* Si: silicon with 1 As and 1 Sb added, and 3 Si removed, in charge state −1, structure 30fdce: PBEsol energy from the start -0.48 eV